First-principles data

HfNbC [Pmn2<sub>1</sub>] by r2SCAN+SOC => D(E) averaged from about 0.2 eV below to about 0.2 eV above E<sub>F</sub> 0.361 states/eV per atom
Zn2Si [Fm-3m], +2% biaxial strain in the (001) plane by OFR2 => D(E) averaged from about 0.2 eV below to about 0.2 eV above E<sub>F</sub> 0.212 states/eV per atom, Fermi-surface average of v<sub>F</sub> 9.775 10⁵ m/s, energy difference ΔE with respect to the unstrained lattice 3.517 meV per atom, average in-plane stress (σ<sub>xx</sub> + σ<sub>yy</sub>)/2 (tensile > 0) 1.480 GPa